Calculated properties

rhombohedral CsYIn₂Br₆ (cesium yttrium indium bromide) (space group R3) by MACE-MPA-0 (machine-learned potential) → c11 12.83 GPa, c12 11.87 GPa, c13 6.54 GPa, c33 8.97 GPa, c44 2.85 GPa
cubic ZnTiIrGa intermetallic (space group F-43m) by PBEsol (remark: doubtful: the cell is unstable against strain in DFT) → c11 169.3 GPa, c12 193.3 GPa, c44 99.36 GPa
tetragonal LiNa₂BN₂ (space group I4/mmm) by PET-OMAD-S (machine-learned potential) (remark: doubtful: the cell is unstable against strain in DFT) → c11 68.28 GPa, c12 23.76 GPa, c13 40.33 GPa, c33 151.1 GPa, c44 -83.85 GPa
tetragonal Fr₂CsScF₆ (francium cesium scandium fluoride) (space group I4/m) by PBEsol (remark: doubtful: the cell is unstable against strain in DFT) → c11 42.20 GPa, c12 26.11 GPa, c13 22.13 GPa, c33 63.40 GPa, c44 -17.51 GPa
tetragonal CaSnAs₂ (calcium tin arsenide) (space group I-42d) by PBEsol (remark: doubtful: the cell is unstable against strain in DFT) → c11 97.82 GPa, c12 42.55 GPa, c13 30.39 GPa, c33 23.45 GPa, c44 10.94 GPa
tetragonal Ru₂AgCu₅ intermetallic (space group P4/mmm) by PET-OMat-S (machine-learned potential) (remark: doubtful: the cell is unstable against strain in DFT) → c11 293.9 GPa, c12 26.62 GPa, c13 136.1 GPa, c33 277.1 GPa, c44 81.93 GPa
MgTaPd6 (space group P4/mmm) by EAM (force field) → c11 127.5 GPa, c12 137.7 GPa, c13 125.7 GPa, c33 143.5 GPa, c44 49.71 GPa
rhombohedral CaCoF₆ (calcium cobalt fluoride) (space group R-3m) by PBEsol (remark: doubtful: the cell is unstable against strain in DFT) → c11 49.85 GPa, c12 74.30 GPa, c13 57.81 GPa, c33 163.8 GPa, c44 23.45 GPa
cubic RuCu₂Ti intermetallic (space group F-43m) by HSE06 (remark: doubtful: the cell is unstable against strain in DFT) → c11 174.3 GPa, c12 182.3 GPa, c44 82.34 GPa
tetragonal YNbO₄ by PBEsol (remark: doubtful: the cell is unstable against strain in DFT) → c11 255.4 GPa, c12 130.7 GPa, c13 68.38 GPa, c33 212.7 GPa, c44 33.02 GPa
HfAu2Cu (space group P4/mmm) by PET-OMat-S (machine-learned potential) → c11 124.5 GPa, c12 151.4 GPa, c13 136.2 GPa, c33 175.0 GPa, c44 65.73 GPa
tetragonal HfRhPtSi (hafnium rhodium platinum silicide) (space group I-4m2) by PET-OMat-S (machine-learned potential) (remark: doubtful: the cell is unstable against strain in DFT) → c11 197.4 GPa, c12 240.9 GPa, c13 120.1 GPa, c33 320.2 GPa, c44 36.67 GPa
tetragonal CaPbN₂ (calcium lead nitride) (space group I-42d) by PBEsol (remark: doubtful: the cell is unstable against strain in DFT) → c11 187.2 GPa, c12 66.79 GPa, c13 73.15 GPa, c33 51.67 GPa, c44 45.95 GPa
Rb2TaNbO6 (space group R3m) by r2SCAN → c11 227.8 GPa, c12 77.13 GPa, c13 40.41 GPa, c33 231.5 GPa, c44 25.52 GPa
RbNaO (space group F-43m) by PBEsol (remark: doubtful: the cell is unstable against strain in DFT) → c11 70.10 GPa, c12 14.87 GPa, c44 -16.89 GPa
Ca2GeTe2F2 (space group P-4m2) by PBEsol (remark: doubtful: the cell is unstable against strain in DFT) → c11 85.56 GPa, c12 26.47 GPa, c13 37.23 GPa, c33 86.94 GPa, c44 -41.98 GPa